Simulation summary

NbSbO5 (space group C2/m); HSE06 hybrid DFT; net magnetization: 0.00 μ_B/atom
monoclinic SnWO4 (space group P21/m); r2SCAN+rVV10; net magnetization: 0.00 μ_B/atom